Computed values

Sc2PtAl in P4/mmm
functional: r2SCAN
formation energy: -0.91 eV per atom

tellurite (tellurium dioxide)
functional: HSE06+D3
formation energy: -0.99 eV per atom
experiment: formation enthalpy -77.1 kcal/mol (tellurite)

Zn2Ti2O5 in Pmn21
functional: r2SCAN+U
formation energy: -2.50 eV per atom

ScNbO3 in Pca2_1
functional: r2SCAN
formation energy: -3.23 eV per atom